Calculated properties

Formula & Space group & System & Method & Remark & Result \\
\hline
surface reaction HCOOH* → COOH* + H* on the (211) face of iridium at an initial methylcyclopentadienyl (MeCp) coverage of 1.6 nm⁻² & - & 1.82 nm² cell & r²SCAN+rVV10//rev-vdW-DF2 & the same calculation in rev-vdW-DF2 missed its lab check on clean surfaces' barriers & E$_{TS}$ − E$_{IS}$, with the adsorbed reactant as initial state 0.09 eV; activation barrier for the back reaction starting from separately adsorbed products 1.29 eV \\
the reaction HCOOH* → HCOO* + H* on Mo(110) precovered with 2.7 CH2CHCH2 per nm² & - & 1.12 nm² cell & RPBE//rev-vdW-DF2 & not checked against measurements & reaction energy at infinite separation of the adsorbed species -1.22 eV \\
tetragonal gallium aluminum antimonide (GaAlSb$_2$) & #115 & Ag in an interstitial position (Ag$_{\mathrm{i}}$), an ordered alloy, in the growth that favours it most, with chemical potentials relative to the elements of 0 eV for Ag & r²SCAN+rVV10 with HSE06 band edges & a lower state may be missing; not checked against measurements & E$_{form}$ at the VBM (q = +1) 0.76 eV; formation energy with the Fermi level at midgap 1.31 eV \\
cation–anion co-doped tetragonal ZrO$_2$ (P42/nmc) with Sc on 3.12% of cation sites and H on 1.56% of anion sites & - & stress-free, one quasi-random Zr31ScO63H cell & r²SCAN+rVV10 & - & volume per cation 33.49 Å^3 \\
clean p(2×2)-reconstructed Ge(100) surface with asymmetric dimers & - & band of the antisymmetric C-H stretch of CH3 bonded to N (the lower in wavenumber of 2 such; 2 modes per cell) at the reacting site after the step Hf(NMe2)4 → Hf(NMe2)3* + NMe2*, 1.3 nm² cell & PBEsol & another conformer than in r2SCAN+rVV10; the product may have lower forms & average length of the stretching bonds 1.112 Å \\
amorphous ternary oxide containing indium and zinc in a mole ratio of 5 to 1 & - & O atom (neighbours In at 2.12 Å (which has 6 O), In at 2.19 Å (5 O), In at 2.23 Å (6 O), In at 2.23 Å (5 O); 2.9 Å from the defect) at an O vacancy holding one H (charge +1; as H on metal; the missing O was bonded to 3 In; nearest metals In at 2.0 Å, In at 2.0 Å, In at 2.2 Å, Zn at 3.3 Å and In at 3.6 Å) & LAK ΔSCF on r²SCAN geometries & not checked against measurements; a learned potential made the glass; without the cell's charged background, about 0.2 eV higher per unit of positive charge & ΔE$_B$(O 1s) with respect to the pristine-film O average 0.23 eV \\
NiSi (MnP-type), (101) twin boundary, S on Si site & - & substituting for Si 2.6 Å from the boundary plane, one solute atom per 1.01 nm² & r²SCAN & not checked against measurements & solute segregation energy, referenced to a substitutional site in bulk NiSi (negative values favour segregation) -0.32 eV \\
N on O's site near the interface of amorphous Al2O3 on β-Ga2O3(-201) & - & 3.3 Å into the β-Ga2O3 from interface 1 & TASK & one site in one model; includes a wider rearrangement of the stack; an unsure charge correction; the same calculation in HSE06 missed its lab check & ε(+5/+2) − E$_{VBM}$(β-Ga$_2$O$_3$) 0.03 eV \\
α-cristobalite SiO2(101) with 4.9 single silanols per nm² & - & band of the antisymmetric C-H stretch of CH3 bonded to N (the lower in wavenumber of 2 such; 2 modes per cell) at the reacting site before the step O-Hf(C5H5)(NMe2)(OH)* + H2O → O-Hf(C5H5)(OH)2* + HNMe2 (earlier: HfCp(NMe2)3 binds at O-H and loses NMe2 as HNMe2, then H2O replaces the grafted group's NMe2 with OH, releasing HNMe2), 1.6 nm² cell & PBEsol & - & average length of the stretching bonds 1.111 Å \\
atomic H adsorbed on Al-terminated D023-ZrAl3(110) & - & - & optB88-vdW//rev-vdW-DF2 & the same calculation in rev-vdW-DF2 missed its lab check & E$_{form}$ (ref. H$_2$(g)) -0.28 eV \\
interstitial C near the interface of amorphous Al2O3 on amorphous InGaZn4O7 & - & 1.8 Å into the amorphous InGaZn4O7 from interface 1, bonded to 3 O at charge +4, bonded to 1 O + 2 Zn at charge 0 & HSE06 & one site in one model & total spin moment in charge state 0 0.00 μB; closest-neighbor bond length of the C atom, to O, charge state 0 1.279 Å; intrinsic atomic orbital charge, C atom, q = 0 -0.60 e \\
amorphous In-Ga oxide (In:Ga = 1:1) & - & O atom (bonded to 1 In and 2 Ga; 3.51 Å from the defect) at an O vacancy holding one H (charge +1; as H on metal; the missing O was bonded to 3 In and 1 Ga; nearest metals In at 2.5 Å, In at 2.5 Å, In at 2.7 Å, Ga at 2.7 Å and In at 3.0 Å) & r²SCAN & not checked against measurements; a learned potential made the glass; includes a lasting rearrangement of the glass; without the cell's charged background, about 0.2 eV higher per unit of positive charge; with the core hole its sign may differ & initial-state O 1s core-level shift (CLS) from the mean O binding energy in the defect-free film 0.33 eV; ΔE$_B$(O 1s, initial state) with respect to the same site in the defect-free cell 0.39 eV \\
amorphous In-Ga oxide (In:Ga = 1:2) & - & O atom (bonded to 3 Ga; 2.58 Å from the defect) at an O vacancy (charge +2; the missing O was bonded to 1 In and 2 Ga; nearest metals In at 2.1 Å, Ga at 2.2 Å, Ga at 2.4 Å, Ga at 3.0 Å and Ga at 3.7 Å) & r²SCAN & not checked against measurements; a learned potential made the glass; includes a lasting rearrangement of the glass; without the cell's charged background, about 0.2 eV higher per unit of positive charge; with the core hole its sign may differ & initial-state O 1s core-level shift (CLS) from the mean O binding energy in the defect-free film 0.74 eV; ΔE$_B$(O 1s, initial state) with respect to the same site in the defect-free cell 0.87 eV \\
amorphous ternary oxide containing gallium and zinc in a mole ratio of 1 to 1 & - & O atom (bonded to 2 Ga and 1 Zn; 2.42 Å from the defect) at interstitial H (charge -1; as a hydroxyl; nearest metals Zn at 2.5 Å, Zn at 2.6 Å, Zn at 3.0 Å, Ga at 3.0 Å and Zn at 3.2 Å) & LAK on r²SCAN geometries & such values missed their lab check; a learned potential made the glass; metals trap two of the electrons & nuclear quadrupole coupling constant C_Q of ¹⁷O 4.22 MHz \\
GaN(10$\bar{1}$0) surface with one NH$_2$ bonded to each topmost Ga atom and one H to each topmost N atom & - & reaction NH2* + MeOH → OMe* + NH3 (surface group's replacement), 0.99 nm² cell & transition-state theory on r²SCAN+rVV10 & not checked against measurements & log_10 r for barrier crossing from the gas phase (r in s⁻¹ per unoccupied site, p = 1 Torr, T = 100 °C) -3.9; log_10 r for barrier crossing from the gas phase (r in s⁻¹ per unoccupied site, p = 1 Torr, T = 200 °C) -2.9; log_10 r for barrier crossing from the gas phase (r in s⁻¹ per unoccupied site, p = 1 Torr, T = 300 °C) -2.2; log_10 r for barrier crossing from the gas phase (r in s⁻¹ per unoccupied site, p = 1 Torr, T = 400 °C) -1.7; common logarithm of the rate coefficient in s⁻¹ for reaction from the adsorbed state at T = 100 °C -1.8; common logarithm of the rate coefficient in s⁻¹ for reaction from the adsorbed state at T = 200 °C 1.0 \\
gaseous SeCl(OMe) & - & name: chloro(methoxo)selenium & G0W0@ωB97X-D3(BJ)//ωB97X-D3(BJ) & - & negative of the energy of occupied level 1 relative to vacuum, counted from the highest, degenerate levels grouped 9.1 eV; negative of the energy of occupied level 2 relative to vacuum, counted from the highest, degenerate levels grouped 11.4 eV; negative of the energy of occupied level 3 relative to vacuum, counted from the highest, degenerate levels grouped 11.8 eV; negative of the energy of occupied level 4 relative to vacuum, counted from the highest, degenerate levels grouped 12.5 eV; negative of the energy of occupied level 5 relative to vacuum, counted from the highest, degenerate levels grouped 13.0 eV; negative of the energy of occupied level 6 relative to vacuum, counted from the highest, degenerate levels grouped 13.8 eV \\